compound; case; theory; remark; mean Ga 2p core-level binding-energy shift over 14 Ga sites (relative to the Ga mean in the defect-free film) [eV]; min. ΔBE(Ga 2p) (14 Ga sites, vs. mean Ga BE of the defect-free film) [eV]; shift in Ga 2p core-electron binding energy (ΔCEBE) from the Ga average of the film without defects, maximum of 14 gallium sites [eV]; mean Ga 2p binding-energy shift of the 9 sites coordinated by 3 O and 1 H, referenced to the mean for Ga in the defect-free film [eV]; mean Ga 2p binding-energy shift of the 4 sites coordinated by 4 O and 1 H, referenced to the mean for Ga in the defect-free film [eV]; mean Zn 2p core-level binding-energy shift over 8 Zn sites (relative to the Zn mean in the defect-free film) [eV]
amorphous InGaZnO4 (cooled at 270 K/ps); nearest metal to an H on metal at an O vacancy holding one H (charge +1); HSE06 ΔSCF on r2SCAN geometries; "not checked against measurements; a learned potential made the glass; without the cell's charged background, about 0.2 eV higher per unit of positive charge; some sites include a lasting rearrangement of the glass"; 0.02; -0.81; 0.73; -0.08; 0.32; 0.24